Crystal  Symmetry  System  Functional  Remark  Result  experimental value
La$_{2}$O$_{3}$  R-3c, no. 167  -  HSE06  -  calculated lowest direct bandgap 5.52 eV; calculated SOC-corrected band gap 5.20 eV; density 6.16 g/cc; decomposition energy (negative if stable) 57 meV atom⁻¹  La2O3 (C-form, Ia-3): optical gap 5.6 eV (film, onset of strong absorption, UV absorption edge); La2O3 (P-3m1): band gap 6.0 eV; La2O3 (hexagonal, P-3m1): density 6.51 g/cm³ (X-ray)
Li$_{3}$UO$_{3}$N  Immm, no. 71  -  r2SCAN  -  average volume per atom 10.4 Å3/atom  -
KLiBa$_{2}$Ag$_{2}$Po$_{2}$Te$_{4}$  Pmmn, no. 59  -  r²SCAN+rVV10  -  energy width ΔE of the transparent range above the lowest plasmon resonance 0.00 eV; width of the hyperbolic energy window 1.43 eV; C* 30; L* 52; a* 30; colour coordinate b* 0.0  -
ZnGeN$_{2}$  Pmc2$_{1}$, no. 26  temperature: 300  Boltzmann equation in PET-MAD, on a structure that the potential relaxed and DFT didn't  -  average κ$_{L}$ at room temperature (MLIP, BTE) 75.37 W/m-K; lattice thermal conductivity (LTC) along the highest-LTC direction, MLFF-based BTE, 300 K 83.28 W/m-K; min. principal κ$_{L}$ (300 K, BTE, MLIP) 66.90 W/m-K; ratio of κ$_{L}$ along the most conductive direction to that along the least conductive at room temperature (Boltzmann transport, ML interatomic potential) 1.24; mean phonon thermal conductivity κ$_{ph}$ at room temperature for isotopically pure material (Boltzmann transport, machine-learned force field) 84.51 W/m-K; MLIP-BTE average phonon linewidth normalized by frequency at room temperature 0.58 %  -
BeNb$_{2}$O$_{4}$  P6$_{3}$/mmc, no. 194  temperature: 300  Boltzmann equation in PET-MAD, on a structure that the potential relaxed and DFT didn't  -  wave-like tunneling fraction of κ$_{L}$ at room temperature from the Boltzmann transport equation with a machine learning potential 2.40 %; relative weight of the four-phonon channel in the scattering of phonons that carry heat, from MLIP-based Boltzmann transport at room temperature 3.7 %; MFP below which phonons contribute 50% of κ$_{lat}$ at room temperature (ML potential, BTE) 56.0 nm; phonon thermal conductivity along a at room temperature from the BTE with MLIP force constants 21.06 W/m-K; lattice contribution to the thermal conductivity along b at room temperature (Boltzmann transport, ML interatomic potential) 21.06 W/m-K; MLIP-based BTE lattice thermal conductivity along c at room temperature 13.68 W/m-K  -
Ba3BN3  P212121  -  HSE06  -  calculated electronic band gap 1.80 eV  -
Tl$_{2}$SnI$_{6}$  Fm-3m, no. 225  (311) facet  r2SCAN  perhaps lowered by a distortion  γ$_{surf}$ 0.04 J/m^2  -
Cd$_{3}$InSe$_{4}$  I-42m, no. 121  -  r2SCAN  -  average volume per atom 30.1 Å3/atom  -
AgCuGa$_{2}$Se$_{4}$  I-4, no. 82  (101) facet  r2SCAN  -  γ$_{surf}$ 0.38 J/m^2  -
ZrTiN$_{2}$  R-3m, no. 166  (10-14) facet  PBEsol  -  γ$_{surf}$ 1.53 J/m^2  -
V$_{4}$Tc$_{3}$Ni  Im-3m, no. 229  -  r2SCAN  -  E$_{f}$ -0.32 eV atom⁻¹  -
Y$_{2}$BiGaO$_{5}$  P-6m2, no. 187  -  r2SCAN  -  E$_{f}$ -2.80 eV atom⁻¹  -
BaNb$_{3}$S$_{6}$  P-62m, no. 189  -  r2SCAN  -  E$_{f}$ -1.62 eV atom⁻¹  -
W$_{5}$B$_{4}$C$_{3}$  P-6m2, no. 187  -  r2SCAN  -  decomposition energy (negative if stable) 10 meV atom⁻¹; density of states at the Fermi level 0.11 per eV per atom  -
CrMoSe$_{2}$S$_{2}$  P-6m2, no. 187  (0001) facet  r²SCAN+rVV10  -  γ$_{surf}$ 0.19 J/m^2  -
K2PrSbS4  P2/c  -  r²SCAN+rVV10  4f moments left out  net magnetic moment μ 0.00 Bohr magnetons per atom  -
ZnAlSbTe  Pmn2$_{1}$, no. 31  -  HSE06  -  calculated electronic band gap 2.18 eV  -
NbMoGeAs$_{3}$  Cm, no. 8  -  r2SCAN  -  net magnetic moment μ 0.00 Bohr magnetons per atom  -
KTl$_{2}$La$_{3}$Se$_{6}$  P-3m1, no. 164  -  r2SCAN  -  average volume per atom 32.4 Å3/atom  -
Li6C3Cl2  P21/c  -  r2SCAN  -  average sound velocity v$_{m}$ 4.02 km/s; maximum sound velocity over all directions 7.12 km/s; minimum acoustic velocity v$_{min}$ over all propagation directions 3.07 km/s; characteristic acoustic impedance of the polycrystalline material 11.3 MRayl; minimum lattice thermal conductivity at room temperature (Cahill model) 1.16 W/m-K  -
Cu$_{3}$Zn$_{2}$S$_{5}$  R3m, no. 160  (0001) facet  r2SCAN  -  γ$_{surf}$ 0.44 J/m^2  -
Ca$_{3}$AgSn$_{3}$  C2/m, no. 12  -  r2SCAN  -  bulk modulus B$_{0}$ 46 GPa  -
HfZrOsPdSb2  Pmm2  -  r2SCAN  -  average volume per atom 21.2 Å3/atom  -
Pr2BC2  C2/m  -  r2SCAN  -  electrical resistivity at 300 K 25.3 μΩ cm  -
SnGeSeS  P2$_{1}$/m, no. 11  wavelength: 670, thickness: 2500, diameter: 30, bias: 5, gap: HSE06, bands: semilocal  AMSET (on r²SCAN's bands)  -  electron mobility (μ$_{e}$) in the PD 145.5 cm2/V·s; μ$_{p}$ in the photodiode 95.1 cm2/V·s  -
Lu$_{2}$RhIr  Fm-3m, no. 225  -  LDA  -  shear modulus 53 GPa; Young's modulus E 144 GPa  -
Ga2S3  Cmc21  -  r2SCAN  -  density 3.53 g/cc; decomposition energy (negative if stable) 10 meV atom⁻¹; energy of cohesion 3.71 eV atom⁻¹  Ga2S3 (Cc): cohesive energy 3.92 eV per atom (heats of formation); Ga2S3 (α, monoclinic, Cc): density 3.74 g/cm³
SiBAs  Imm2, no. 44  -  r2SCAN  -  bulk modulus B$_{0}$ 119 GPa  -
Os2ZrSn  Fm-3m  temperature: 300  r2SCAN  -  largest principal value of the r2SCAN BTE lattice thermal conductivity tensor at room temperature 23.28 W/m-K; κ$_{L}$ (avg., isotopically pure, 300 K, r2SCAN-BTE) 25.27 W/m-K; four-phonon scattering fraction for heat-carrying modes at room temperature from the Boltzmann transport equation with r2SCAN 7.7 %; κ-weighted median phonon MFP (r2SCAN, BTE, 300 K) 34.3 nm; BTE-calculated LTC along the a axis at room temperature using r2SCAN 23.28 W/m-K; b-axis lattice thermal conductivity at room temperature from the Boltzmann transport equation with r2SCAN 23.28 W/m-K  -
Tl$_{2}$PdAs$_{4}$Se$_{8}$  P-1, no. 2  -  HSE06  -  calculated lowest direct bandgap 1.51 eV; calculated SOC-corrected band gap 1.32 eV  -
HgCd$_{3}$Se$_{4}$  P-43m, no. 215  temperature: 300  r²SCAN+rVV10  -  largest principal value of the r2SCAN BTE lattice thermal conductivity tensor at room temperature 1.18 W/m-K; κ$_{L}$ (avg., isotopically pure, 300 K, r2SCAN-BTE) 1.19 W/m-K; 4-phonon to total scattering rate ratio τ$_{4ph}$⁻¹/τ$_{tot}$⁻¹ for heat-carrying modes at room temperature (r2SCAN with dispersion correction) 46 %; κ-weighted median phonon MFP (r2SCAN, BTE, 300 K) 7.8 nm; BTE-calculated LTC along the a axis at room temperature using r2SCAN 1.18 W/m-K; b-axis lattice thermal conductivity at room temperature from the Boltzmann transport equation with r2SCAN 1.18 W/m-K  -
Ta$_{2}$WRu  Fm-3m, no. 225  -  r2SCAN  -  shear modulus 130 GPa; Young's modulus E 335 GPa  -